First-principles data

According to DFT (r2SCAN), an O vacancy in the near-interface region of amorphous Al2O3 on (001)-oriented bixbyite In2O3 (0.1 Å into the amorphous Al2O3 from interface 1, at a site bonded to 2 Al + 2 In) (remark: one site in one model; a nearby site is lower; a lower state of another sort isn't counted; includes a wider rearrangement of the stack; not converged with the cell's size; a lower structure may be missing; the same calculation in HSE06 missed its lab check) has an effective Hubbard correlation energy U of the defect at charge +1 of -0.23 eV.

According to HISS, interstitial O in amorphous In-Ga-Zn oxide (In:Ga:Zn = 1:1:2) (at a site where it rests at charge 0 as a peroxide ion, with O bonded to Ga at 2.13 Å, Zn at 2.16 Å, In at 2.22 Å, and O bonded to Ga at 1.91 Å, Zn at 2.10 Å, Zn at 2.11 Å) (remark: a learned potential made the glass; not checked against measurements, and a related check on crystals missed; a single hole may be bound too weakly; one site in one model; includes a lasting rearrangement of the glass) has an effective two-electron correlation energy (U_eff) of -0.51 eV.

At the HISS level, a Si dangling bond (backed by three Si, a centre of the Pb family) near the interface of structural model 2 of the Si(110)/SiO2 interface (2.2 Å into the Si from interface 2) (remark: one site in one model; the same calculation in HSE06 failed its lab check) shows an effective Hubbard correlation energy U of the defect at charge 0 of 0.85 eV.

At the HISS level, O vacancy near the amorphous Al2O3/amorphous InGa3Zn2O8 interface (4.9 Å into the amorphous InGa3Zn2O8 from interface 1, at a site bonded to 1 Ga + 1 In + 1 Zn) (remark: one site in one model; a lower structure may be missing; the same calculation in HSE06 missed its lab check) shows an effective Hubbard correlation energy U of the defect at charge +1 of 0.00 eV.

According to HISS, interstitial H near the interface of pseudomorphic Si on Si0.75Ge0.25(001) (1.3 Å into the Si from interface 1, bonded to 2 Si at charge +1, bonded to 1 Si at charge -1) (remark: one site in one model; the same calculation in HSE06 missed its lab check) has an effective Hubbard correlation energy U of the defect at charge 0 of -0.20 eV.

According to HSE06 (relaxed in HSE06), interstitial O in amorphous Ga-Zn oxide (Ga:Zn = 1:2) (at a site where it rests at charge 0 as a peroxide ion, with O bonded to Zn at 1.97 Å, Zn at 2.04 Å, Zn at 2.20 Å, and O bonded to Zn at 2.01 Å, Ga at 2.20 Å, Zn at 2.50 Å) (remark: a learned potential made the glass; not checked against measurements, and a related check on crystals missed; one site in one model; includes a lasting rearrangement of the glass) has an effective two-electron correlation energy (U_eff) of -0.58 eV.

At the DD-PBE0 level, interstitial O in non-crystalline In-Ga oxide of metal ratio In:Ga = 1:1 (at a site where it rests at charge 0 as a peroxide ion, with O bonded to Ga at 1.89 Å, In at 2.21 Å, and O bonded to In at 2.15 Å, Ga at 2.27 Å, In at 2.37 Å) (remark: a learned potential made the glass; not checked against measurements, and a related check on crystals missed; a single hole may be bound too weakly; one site in one model) shows an effective two-electron correlation energy (U_eff) of -0.25 eV.

At the DFT (r2SCAN) level, an N vacancy near the interface of Si3N4 on the polar faces of Al0.25Ga0.75N (3.7 Å into the amorphous Si3N4 from interface 2, the N face, (000-1), of Al0.25Ga0.75N against Si3N4, at a site bonded to 3 Si) (remark: one site in one model; includes a wider rearrangement of the stack; the carrier is trapped on other atoms nearby; not converged with the cell's size; the same calculation in HSE06 missed its lab check) shows an effective Hubbard correlation energy U of the defect at charge +1 of 1.07 eV and an effective Hubbard correlation energy U of the defect at charge 0 of 0.44 eV.

At the HSE06 (relaxed in HSE06) level, a +2 charged peroxide defect (self-trapped holes) in amorphous indium gallium zinc oxide (In:Ga:Zn = 2:3:1) (on atoms within a few Å of an O site at the top of the valence band, originally bonded to Zn at 1.90 Å, Zn at 1.92 Å, In at 2.07 Å) (remark: a learned potential made the glass; not checked against measurements, and a related check on crystals missed; one site in one model) shows an effective two-electron correlation energy (U_eff) of -0.60 eV.

According to HISS, the N_O defect in amorphous InGaZnO4 (at an O site originally bonded to Ga at 1.82 Å, Zn at 2.01 Å, In at 2.11 Å) (remark: a learned potential made the glass; not checked against measurements, and a related check on crystals missed; a single hole may be bound too weakly; one site in one model) has an effective two-electron correlation energy (U_eff) of -0.33 eV.

At the DD-PBE0 level, interstitial O2 in a-InGaZnO with In:Ga:Zn = 1:4:1 (at a site beside a void where it rests at charge 0 as a triplet O2 molecule, with O bonded to no metal, and O bonded to no metal) (remark: a learned potential made the glass; not checked against measurements, and a related check on crystals missed; one site in one model) shows an effective two-electron correlation energy (U_eff) of 0.34 eV.

According to DD-PBE0, the N_O defect in amorphous In2O3 (at an O site originally bonded to In at 2.02 Å, In at 2.10 Å, In at 2.16 Å) (remark: a learned potential made the glass; not checked against measurements, and a related check on crystals missed; a single hole may be bound too weakly; one site in one model) has an effective two-electron correlation energy (U_eff) of 0.61 eV.

At the HISS level, an interstitial O2 molecule in amorphous Ga-Zn oxide (Ga:Zn = 2:1) (at a site beside a void where it rests at charge 0 as a triplet O2 molecule, with O bonded to no metal, and O bonded to Zn at 2.49 Å) (remark: a learned potential made the glass; not checked against measurements, and a related check on crystals missed; one site in one model) shows an effective two-electron correlation energy (U_eff) of 0.18 eV.

At the TASK level, an N vacancy close to the interface between SiO2 and the underlying Si3N4 (4.6 Å into the amorphous Si3N4 from interface 1, at a site bonded to 3 Si) (remark: one site in one model; not converged with the cell's size; the same calculation in HSE06 missed its lab check) shows an effective Hubbard correlation energy U of the defect at charge +1 of 2.29 eV, an effective Hubbard correlation energy U of the defect at charge 0 of 1.08 eV and an effective Hubbard correlation energy U of the defect at charge -2 of 1.05 eV.

At the hybrid DFT (HSE06) level, an O vacancy near the interface of Al2O3 on Ge(001) (3.4 Å into the amorphous Al2O3 from interface 2, the lower (001) face of Ge against Al2O3, at a site bonded to 3 Al) (remark: one site in one model; a nearby site is lower; a lower state of another sort isn't counted; includes a wider rearrangement of the stack; not converged with the cell's size; a lower structure may be missing; this method missed its lab check) shows an effective Hubbard correlation energy U of the defect at charge +1 of -0.35 eV.

According to DD-PBE0, a +2 charged peroxide defect (self-trapped holes) in amorphous indium gallium zinc oxide (In:Ga:Zn = 2:1:1) (on atoms within a few Å of an O site at the top of the valence band, originally bonded to Zn at 1.90 Å, Ga at 1.97 Å, In at 2.05 Å) (remark: a learned potential made the glass; not checked against measurements, and a related check on crystals missed; a single hole may be bound too weakly; one site in one model) has an effective two-electron correlation energy (U_eff) of -0.57 eV.